First-principles data

Ni$_{3}$PdPt$_{4}$Pb$_{4}$ [I4mm] (biaxial ε$_{∥}$ = +1.5%, (100) plane) was studied in DFT (PBEsol), where its density of states within about 0.4 eV of the Fermi level equals 0.765 states/eV per atom, its energy relative to the unstrained cell equals 1.759 meV/atom and its mean in-plane stress, positive in tension equals 0.946 GPa.

fcc Ir [Fm-3m] (+3% biaxial strain in the (110) plane) was studied in PET-OMAD-S (machine-learned potential), where its energy relative to the unstrained cell equals 57.88 meV/atom and its mean in-plane stress, positive in tension equals 20.80 GPa.